Calculated properties

| Crystal | Space group | Case | Functional | Remark | Result |
|---|---|---|---|---|---|
| MoVC$_2$ | P4/mmm, tetragonal | - | PBEsol | - | B$_0$ 345 GPa |
| SnSi$_2$CGe$_2$ | Imm2, orthorhombic | - | TPSS | - | electronic density of states near the Fermi level (within about 0.2 eV) 0.237 states/eV per atom |
| TiTaCo8Cu2 | R3m | -3% uniaxial strain along [0001] | vdW-DF-C09 | doubtful | total magnetic moment per atom 0.5 Bohr magnetons per atom |
| ordered AlP$_{0.25}$As$_{0.5}$Sb$_{0.25}$ | Pm, monoclinic | under biaxial strain of -0.75% in the (010) plane | PBEsol | - | elastic strain energy 1.199 meV atom⁻¹; average in-plane normal stress (+ tensile, − compressive) -1.041 GPa |
| NiCoFeMn | P2/m, monoclinic | under biaxial strain of -0.75% in the (001) plane | PBE | - | unit-cell parameter a 4.328 Å; cell length b 2.454 Å; cell parameter along the c axis 4.362 Å; density 8.702 g/cm³; average nearest-neighbor distance 2.454 Å; shortest Mn–X distance (X in the first shell) 2.454 Å |
| ordered W$_{0.5}$Mo$_{0.5}$S$_3$ | Amm2, orthorhombic | - | r²SCAN | - | calculated band-gap energy 0.0 eV |
| ZnPt$_3$ | Pm-3m, cubic | keeping the Pt$_3$Sn lattice | PBE | - | B$_0$ 112 GPa |
| Hf$_4$CN$_2$ | I4/mmm, tetragonal | - | PBE | - | atomic volume 14 Å^3/atom |
| Co4GeSi3 | R3 | at 12 GPa | r²SCAN | - | atomic volume 10 Å^3/atom |
| half-Heusler LaPtBi | F-43m | - | PBE | - | lowest q = 0 optical phonon frequency ν$_{opt}$ (minus sign if imaginary) 87.14 1/cm |
| Ga$_2$InSb$_2$As | Imm2, orthorhombic | - | PBEsol | doubtful | Θ$_D$ (elastic) 245.1 K |
| ordered SrZr$_{0.5}$Ti$_{0.5}$O$_3$ | Fm-3m, cubic | -3% axial strain in the [001] direction | r²SCAN | - | density 5.299 g/cm³; average nearest-neighbor distance 2.121 Å; shortest Ti–X distance (X in the first shell) 1.890 Å; longest center-to-vertex distance in the Ti coordination polyhedron 1.973 Å; mean ε$_{trans}$ 0.667 % |
| ordered ScGa$_{0.5}$Al$_{0.5}$O$_3$ | Cm, monoclinic | uniaxial ε_[100] = +1.5%, ε$_⊥$ = 0 | optB88-vdW | - | calculated band-gap energy 2.8 eV |
| SnCaO$_2$ | - | 2D sheet | HSE06@PBE | - | calculated band-gap energy 2.6 eV |
| Sn$_2$ZrS$_6$ | - | 2D sheet, biaxially strained in plane by -0.5% | HSE06@PBE | - | electron affinity χ 5.4 eV |
| Al2NP | Amm2 | - | PBE+D3(BJ) | - | E$_{form}$ -0.5 eV per atom |